Formula & System & Functional & Remark & Result \\
\hline
Si$_{3}$N$_{4}$(0001) (β phase, NH$_{2}$: 6.0 nm⁻², NH: 6.0 nm⁻²) & surface N atom (bonded to H and Si, and to Si of the adsorbate; donating an H bond to N; level with the adsorbate-free surface's top heavy atom) beside the adsorbed product of the step N-SiH2(NEt2)* + H → N-SiH2(NEtCHMe)* + H2 (earlier: SiH2(NEt2)2 binds at N-H and loses NEt2 as HNEt2), θ = 0.67 nm⁻² & r2SCAN ΔSCF on r2SCAN+rVV10 geometries & its lab check passed, but had no case like this; the product may have lower forms & N 1s binding energy (referenced to the vacuum level of the adsorbate-free surface, calibrated to one measured line) 401.44 eV; N 1s relative binding energy (substrate line set to zero) 1.02 eV; initial-state contribution to the substrate-referenced nitrogen 1s binding-energy shift 0.60 eV; core-hole screening contribution to the N 1s BE shift relative to the substrate signal 0.42 eV \\
amorphous SiO$_{2}$ with 4.1 OH groups/nm² & N atom (in C16H41HfN4; bonded to 2 C and Hf; N-C 1.45 to 1.46 Å, N-Hf 2.08 Å; one of 2 alike) of reacted Hf(NEt2)4 (turned into C16H41HfN4 (with H from the slab, on O)), θ = 0.34 nm⁻² & PBEsol ΔSCF on r2SCAN+rVV10 geometries & its lab check passed, but had no case like this; one small patch, and a learned potential made the glass; the surface is metastable, as it has a lower form; other products may be lower & N 1s binding energy (referenced to the vacuum level of the adsorbate-free surface, calibrated to one measured line) 402.57 eV \\